Calculations on IrSi thermal ALD (surface: Si-terminated IrSi(011), axes: b < a < c, pulse 1: Ir(acac)(CO)2, pulse 2: SiH3Cl) (doses: 10 Pa for 2 s then 100 Pa for 10 s, with 5 s purges, acac: acetylacetonate) with a mean-field microkinetic model on r2SCAN+rVV10//rev-vdW-DF2 (worse than guessing on published processes) (remark: this model missed its lab check; growth from the precursor alone may be false; the precursor already loosens a ligand as it lands; the model has no sink for the precursor's carbon, so any that stays limits growth; some by-products' volatility is assumed; saturation is unsure, as dense layers rebuild the surface; no growth of IrSi, with solid SiO2 favoured; that may be false, as this functional puts deposition too far uphill; not yet steady) yield a net Ir loading per cycle at T = 200 °C of 0.00 atoms/nm² and a net Si loading per cycle at T = 200 °C of 0.00 atoms/nm².
Calculations on (O2)_i in a-In2O3 (site: beside a void, form at q = 0: triplet O2, metal bonds: none on the first O, In at 2.62 Å on the second O) with r²SCAN (remark: a learned potential made the glass; not checked against measurements, and a related check on crystals missed; one site in one model; in a larger cell the conduction band may take its electrons) yield an effective correlation energy U of -0.36 eV.
With ωB97M-V//r2SCAN+rVV10, we obtain for the reaction AlCl* + 2 F* → Al vacancy + AlF2Cl(g) at a top Al atom (originally bonded to 2 O and 2 F) on amorphous Al2O3 film surface carrying 7.2 fluorine atoms per nm² (cell area 1.11 nm²) (remark: not checked against measurements; one patch of a glass that a learned potential made; the surface is metastable, as it has a lower form) an E_des of the etch product of 3.16 eV.
With r2SCAN+rVV10, we obtain for polar orthorhombic (Pca21) Hf0.5Zr0.5O2 with Sr on 3.12% of the cation sites and compensating vacancies on 1.56% of the O sites ((001) film at +3% biaxial strain, one quasi-random Zr16Hf15SrO63 cell) (remark: not checked against measurements) an a-axis length of 5.420 Å, a unit-cell edge b of 5.197 Å and a unit-cell edge c of 5.006 Å.
Calculations on Pca2₁ HfO2 with 3.12% Mn on cation sites, compensated by vacancies on 1.56% of O sites (zero external stress, one Hf31MnO63 SQS supercell, one domain, index 1 for the long axis and 3 for the polar axis, pointing along P relative to fluorite) with r2SCAN+rVV10 (remark: not checked against measurements) yield a C11 of 395 GPa, a C22 of 400 GPa, a C33 of 399 GPa, a C23 of 132 GPa, a C13 of 119 GPa and a C12 of 152 GPa.
With rev-vdW-DF2, we obtain for HCOO(ads) → HCO(ads) + O(ads) on the Mo(111) surface (remark: this method missed its lab check) a reaction barrier measured from the adsorbed reactant of 0.73 eV.
With HSE06, we obtain for substitutional Ti_Si in the a-SiO2-based stack between Mo(110) electrodes, O excess 1.8 nm⁻² (2.5 Å from the outermost electrode plane at interface 1, site bonded to 4 O, 8.9×10¹³ cm⁻²) (remark: one site in one model; includes another atom's leaving its site; includes a wider rearrangement of the stack; only its sign was checked against measurements) a change in the barrier to electrons at the gate electrode (positive when the effective work function goes up) of 0.17 eV.
With r²SCAN, we obtain for B on Si's site next to Zr on Si's site in α-quartz SiO2 in P3221 (charge -1, atom: B with 4 O at 1.46 to 1.49 Å, part of the defect) a net Bader charge on B in the ground state of 2.41 e.
Calculations on the reaction BH3(g) + H* → BH2* + H2(g) (exchange with a surface group; the two bonds swap partners) at a surface Si atom on H-covered Si(111) (1.15 nm² cell) with HSE06-D3(BJ)//r2SCAN+rVV10 (remark: not checked against measurements; a higher saddle may lie on the way; no saddle was found) yield an activation energy with respect to the adsorbed reactant of 0.90 eV.
With r2SCAN+rVV10, we obtain for the reaction hexyne → C6H9* + H* (by C-H scission; hexyne = 3-hexyne) on bare (0001) face of cobalt (supercell area of 0.84 nm²) (remark: not checked against measurements) an E(adsorbed products) − E(separated reactants), with the surface annealed of -2.97 eV.
Calculations on the gas-phase reaction Ta(NtBu)(NEtMe)3 + H2 → Ta(NtBu)H(NEtMe)2 + HNEtMe with r2SCAN-D4//PBE0-D3(BJ) (remark: not checked against measurements) yield a molar enthalpy of reaction, Δ_rH_m, at 298 K of 84.7 kJ mol⁻¹.
With RPBE//rev-vdW-DF2, we obtain for the elementary step Ni(CH3CH(CH3)NC(CH2)NCH(CH3)CH3)_ad → Ni_ad + CH3CH(CH3)NC(CH2)NCH(CH3)CH3_ad on silicon-terminated NiSi2(111) (remark: no saddle was found on the path; the top lies below the separated reactants or products) an E_max(proposed path) − E(adsorbed reactant) of -0.07 eV.
Calculations on lanthanum-doped wurtzite AlN (16.7% of cation sites) ((0001) film, +1% biaxial strain, one Al40La8N48 SQS) with r2SCAN+rVV10 (remark: this method missed its lab check) yield an in-plane optical dielectric constant (perpendicular to c) of 5.14 and a high-frequency dielectric constant parallel to the c axis of 5.23.
With r2SCAN + a Boltzmann size-effect model, we obtain for α′-InAg3 in Pm-3m (J ∥ [10-1] on (111), single crystal, Fuchs-Sondheimer-type diffuse surfaces with p = 0) (remark: not checked against measurements; its bulk resistivity comes from a calculation that missed its lab check) a resistivity of a 5 nm wide square wire at 295 K of 22.3 uOhm cm, a resistivity of a 10 nm wide square wire at 295 K of 14.2 uOhm cm and a resistivity of a 20 nm wide square wire at 295 K of 9.88 uOhm cm.
Calculations on a single Rh adatom on Rh(110) with transition-state theory on PBEsol (remark: the same calculation in r2SCAN+rVV10 missed its lab check on barriers; functionals disagree on its spin) yield a hop frequency per pathway in the second easiest direction at 25 °C of 2.2e-16 s⁻¹, a hop frequency per pathway in the second easiest direction at 100 °C of 8.6e-11 s⁻¹, a hop frequency per pathway in the second easiest direction at 250 °C of 0.00021 s⁻¹ and a hop frequency per pathway in the second easiest direction at 400 °C of 0.71 s⁻¹.
With LAK on r2SCAN geometries, we obtain for an O atom (neighbours Zn at 1.93 Å (which has 4 O), Zn at 2.00 Å (4 O), Zn at 2.07 Å (3 O), In at 2.10 Å (5 O); 2.45 Å from the defect) at an O vacancy holding one H (charge +1; as H on metal; the missing O was bonded to 3 In and 1 Zn; nearest metals Zn at 2.0 Å, In at 2.1 Å, In at 2.2 Å, In at 2.7 Å and Zn at 2.8 Å) in amorphous In-Zn-O with In:Zn = 1:3 (remark: such values missed their lab check; a learned potential made the glass) a ¹⁷O quadrupolar coupling constant C_Q of 1.58 MHz and a η (EFG) of 0.47.
Calculations on Hf0.5Zr0.5O2 (polar orthorhombic, Pca2_1) co-doped with Gd on 6.25% and Ga on 6.25% of cation sites, with charge-compensating vacancies on 3.12% of the O sublattice (zero external stress, one Hf14Zr14Gd2Ga2O62 SQS supercell, one domain, index 1 for the long axis and 3 for the polar axis, pointing along P relative to fluorite) with HSE06 (remark: not checked against measurements) yield a C44 of 75 GPa, a C55 of 60 GPa and a C66 of 100 GPa.
With r²SCAN, we obtain for amorphous indium gallium oxide (2:1 In:Ga) with one O replaced by N (charge state 0, N–Ga bond length 1.87 Å, N–In bond lengths 2.15 and 2.15 Å) (remark: a learned potential made the glass) a Bader charge on that N atom of -1.16 e.
Calculations on a primary knock-on hafnium atom in hafnium(IV) oxide (monoclinic baddeleyite structure, axes a < b < c, β = 99°, bonded to 7 O, 192-atom cell at 0 K, kicked about 3° off [100], 33° from pointing at a bonded neighbour, on a line that passes 1.1 Å from the O atom 1.7 Å ahead, one trajectory after a recoil of 14.3 eV) with r2SCAN molecular dynamics yield a number of surviving Hf vacancies of 0.00, a number of surviving O vacancies of 0.00, a number of displaced atoms remaining (interstitial, off-site or antisite) of 1, a number of replacement atoms (excluding antisites) of 0.00 and a final displacement of the primary knock-on atom of 1.3 Å.
With r2SCAN+rVV10, we obtain for a cluster of 2 Ti atoms on a MoS2 monolayer (most favorable stacked or standing-up configuration) a smallest Ti-Ti separation within the cluster of 2.68 Å, a closest contact with a surface S atom of 2.23 Å, a net Bader charge of the cluster of 1.23 e, a ms of the cluster (Hirshfeld, net) of 2.4 μ_B and an adhesion energy from a single-point free-cluster reference at the supported geometry (positive if bound) of 2.47 eV.
With ωB97M-V without VV10//ωB97X-D3(BJ), we obtain for gaseous Sn(SMe)4 (name: tetrakis(methanethiolato)tin) (remark: not checked against measurements) a static isotropic electronic polarizability α_iso of 26.4 Å³.
Calculations on the reaction TaCp(NH)(CO)* → TaCp(CO)* + NH* on N-terminated ε-TaN(10-11) with harmonic transition-state theory on rev-vdW-DF2 (remark: this method missed its lab check on barriers; the saddle has no imaginary mode on a rigid slab; the barrier may be too low, as DFT didn't follow the whole path) yield a log10(k1/s⁻¹), forward step, T = 200 °C of 9.1, a log10(k1/s⁻¹), forward step, T = 300 °C of 9.7, a log10(k1/s⁻¹), forward step, T = 400 °C of 10.2 and a base-10 logarithm of the per-site reverse rate constant in s⁻¹ at 300 °C and unit coverages of 4.3.
Calculations on the dissociative attachment process e + C2HF5 → F⁻ + CHF2CF2 in the gas phase (parent molecule: pentafluoroethane) with B2GP-PLYP-D3(BJ)//ωB97X-D3(BJ) (remark: not checked against measurements) yield a thermodynamic energy threshold E_thr at 0 K of 1.91 eV.
With r2SCAN+rVV10, we obtain for indium-doped wurtzite AlN (8.33% of cation sites) ((0001) film, 0% biaxial strain, one Al44In4N48 SQS) (remark: this method missed its lab check) an in-plane optical dielectric constant (perpendicular to c) of 4.38 and a high-frequency dielectric constant parallel to the c axis of 4.58.